Computed values

r2SCAN+rVV10 predicts that the etch step (*N)2(*NH)Ge(NH2) + HCl(g) → (*N)2(*NH)GeCl + NH3(g) (HCl replacing NH2; Ge in place of the reacting Si atom) on NH2/NH-terminated β-Si3N4(0001) (6.0 NH2/nm², 6.0 NH/nm²) (1.50 nm² supercell) (remark: the saddle covers only a later part of the step; charges from the smooth valence density) has a Bader charge of the reacting Ge atom at the transition state of 2.06 e, a Bader charge of the reacting N atom at the transition state of -1.30 e, a Bader charge of the reacting Cl atom at the transition state of -0.66 e and a Bader charge of the reacting H atom at the transition state of 0.46 e.